{"compound": "GeSSe", "space_group": "P3m1", "system": "P substituting for S (site 1 of 2), 12.5% P", "method": "PBE+D3(BJ)", "lattice parameter a [angstrom]": 3.562, "c-axis lattice parameter [angstrom]": 10.88, "⟨dNN⟩ (dopant site, 3-fold coordination) [angstrom]": 2.477, "relative variation of the volume per atom [%]": -3.994}
{"compound": "Zn3F2Br4", "space_group": "I4/mmm, no. 139", "method": "PBEsol", "polycrystalline shear modulus in the Voigt-Reuss-Hill approximation [GPa]": 15.21, "polycrystalline Young's modulus (Hill) [GPa]": 40.34, "stiffness matrix element C11 [GPa]": 57.73, "stiffness matrix element C12 [GPa]": 26.41, "stiffness matrix element C13 [GPa]": 17.96, "stiffness matrix element C33 [GPa]": 118.4}
{"compound": "Al3N2As", "space_group": "P3m1, no. 156", "system": "(11-20) surface, 9.8 Å thin film", "method": "PBE", "DOS within ~0.2 eV of EF [states/eV per atom]": 0.058}
{"compound": "W3NbC3", "space_group": "Cm", "method": "PBE", "DOS within ~0.4 eV of EF [states/eV per atom]": 0.369}
{"compound": "tetragonal hafnia", "system": "(100) surface, 7.2 Å thin film", "method": "PW91", "remark": "doubtful: it includes the strain energy of another functional's geometry", "surface energy [J m⁻²]": 1.1}
{"compound": "Cu3Au-type PtCu3", "system": "(111) surface, 4.3 Å thin film", "method": "PBE", "remark": "doubtful", "DOS within ~0.2 eV of EF [states/eV per atom]": 0.459}
{"compound": "sulvanite-type copper tantalum selenide", "space_group": "P-43m, no. 215", "system": "neutral missing Ta atom (v_Ta), 32-atom cell, chemical potentials of the pure elements", "method": "PBE", "formation enthalpy [eV]": 5.0}
{"compound": "WMoS2Se2", "space_group": "P-6m2, no. 187", "method": "rev-vdW-DF2", "lattice parameter a [angstrom]": 3.232, "c-axis lattice parameter [angstrom]": 12.73}
{"compound": "In2PAs", "space_group": "I-42d, no. 122", "system": "(110) surface, 8.4 Å thin film", "method": "LDA", "ionization energy [eV]": 5.2}
{"compound": "tetragonal CuMnAs", "space_group": "P4/nmm", "system": "neutral Mn vacancy, 24-atom cell", "method": "LDA", "DOS within ~0.4 eV of EF [states/eV per atom]": 0.403, "spin polarisation near the Fermi level [%]": -6.42, "cell spin magnetic moment [μB]": 4.417, "largest atomic spin magnetic moment [μB]": 3.320}
{"compound": "Ru3Rh2NiAl6", "space_group": "C2/m, no. 12", "system": "neutral Al on the Ru site (Al_Ru) (8-fold site), 24-atom cell, chemical potentials of the pure elements", "method": "AM05", "remark": "doubtful: it includes the strain energy of another functional's geometry", "formation enthalpy [eV]": 1.3}
{"compound": "FeCoPtNi9", "space_group": "P3m1, no. 156", "method": "PBE", "DOS within ~0.4 eV of EF [states/eV per atom]": 1.266, "spin polarisation near the Fermi level [%]": -63.48, "largest atomic spin magnetic moment [μB]": 2.941, "energy relative to the composition-weighted average of Fe2PtNi9 and Co2PtNi9 in their P-3m1 forms [meV atom⁻¹]": -0.246}
{"compound": "rhodium metal", "system": "(0001) film, roughly 11 angstroms thick", "method": "PBEsol", "work function φ [eV]": 5.4}
{"compound": "SnGe3", "space_group": "Cm, no. 8", "method": "MACE-MPA-0 (machine-learned potential)", "mean atomic volume [Å3/atom]": 26}
{"compound": "alpha-strontium disilicide", "system": "(001) surface, 4.9 Å thin film", "method": "PBEsol", "surface energy [J m⁻²]": 0.9}
{"compound": "Al3Sb2P", "space_group": "Cmc21", "method": "PBEsol", "ΔHf [eV/atom]": -0.3}
{"compound": "ScAlN2", "space_group": "P3m1, no. 156", "system": "(11-20) surface, 10.0 Å thin film", "method": "r²SCAN+rVV10", "calculated energy band gap [eV]": 2.6}
{"compound": "PbHgSeTe", "space_group": "P63mc", "system": "sheet, 1 layer", "method": "HSEsol", "calculated energy band gap [eV]": 1.0}
{"compound": "PtNiZn2", "space_group": "Pmmm, no. 47", "system": "(110) surface, 10.7 Å thin film", "method": "r²SCAN", "remark": "doubtful: it includes the strain energy of another functional's geometry", "surface energy [J m⁻²]": 1.5}
{"compound": "Be3CdS3Se", "space_group": "R3m, no. 160", "system": "(11-20) surface, 3.6 Å thin film", "method": "r²SCAN", "electron affinity χ [eV]": 3.1}
{"compound": "In2PN", "space_group": "P-4m2, no. 115", "method": "revPBE+D3(BJ)", "remark": "doubtful: it includes the strain energy of another functional's geometry", "energy relative to the composition-weighted average of InP and InN in their F-43m forms [meV atom⁻¹]": 130.8}
{"compound": "alpha-quartz GeO2", "space_group": "P3121", "system": "F substituting for O, 1 in 18", "method": "r²SCAN+D3(BJ)", "substitution energy [eV]": 1.6}
{"compound": "Ga2PAs", "space_group": "P3m1, no. 156", "system": "(11-20) surface, 3.9 Å thin film", "method": "LDA+SOC", "electron affinity χ [eV]": 4.0}
{"compound": "Si2CGe", "space_group": "P3m1, no. 156", "system": "neutral missing Ge atom (v_Ge) (site 3 of 3), supercell of 36 atoms", "method": "revPBE", "DOS within ~0.4 eV of EF [states/eV per atom]": 0.167}
{"compound": "tetragonal γ-lithium aluminum oxide", "system": "(001) surface, 9.4 Å thin film", "method": "revTPSS", "remark": "doubtful: it includes the strain energy of another functional's geometry", "surface energy [J m⁻²]": 1.7}
{"compound": "InAlN2", "space_group": "Cm", "system": "O substituting for N (site 1 of 4), 6.25% O", "method": "PBEsol", "lattice parameter a [angstrom]": 12.15, "b [angstrom]": 3.304, "c-axis lattice parameter [angstrom]": 5.794, "⟨dNN⟩ (dopant site, 4-fold coordination) [angstrom]": 2.093, "relative variation of the volume per atom [%]": 0.594}
{"compound": "bismuth selenobromide", "space_group": "Pnma, no. 62", "system": "neutral H interstitial defect (H_i), 24-atom cell, chemical potentials of the pure elements", "method": "PBE+D3(BJ)", "formation enthalpy [eV]": 1.2}
{"compound": "SiGe", "space_group": "P63mc, no. 186", "system": "neutral missing Ge atom (v_Ge) (site 1 of 2), supercell of 32 atoms", "method": "PBEsol", "average outward movement of the atoms coordinating the defect site [angstrom]": -0.305, "maximum host-atom displacement [angstrom]": 0.333}
{"compound": "SrPd2As2", "space_group": "P4/nmm, no. 129", "system": "(100) surface, 6.6 Å thin film", "method": "PBEsol", "surface energy [J m⁻²]": 0.9}
{"compound": "CdHgPCl", "space_group": "R3m, no. 160", "system": "sheet, layer count 1", "method": "PBE+D3(BJ)", "cleaving energy [J m⁻²]": 0.2}
{"compound": "alpha-Bi2Pd", "method": "PBEsol", "remark": "doubtful", "DOS within ~0.2 eV of EF [states/eV per atom]": 0.367}
{"compound": "Co2NiSi6", "space_group": "P-3m1, no. 164", "system": "Mn-for-Co substitution (Mn_Co), dopant: Mn, 25%", "method": "PBE", "remark": "doubtful", "cell spin magnetic moment [μB]": 1.393}